{"compound": "GeSi", "space_group": "Pnma", "system": "(100) surface", "method": "r2SCAN+rVV10", "ionization potential [eV]": 5.0}